First-principles data

## bare Ru(0001) surface, intact adsorbed HI, coverage 0.99 per nm²
r2SCAN on r2SCAN+rVV10 geometries results
remark: at best metastable, as a reacted form is lower
Φ (with adsorbate): 4.41 eV